Calculated properties

With PET-OMAD-S (machine-learned potential), we obtain for ordered In0.5Ga0.5Se in I222, orthorhombic an average volume per atom of 24.4 Å^3/atom.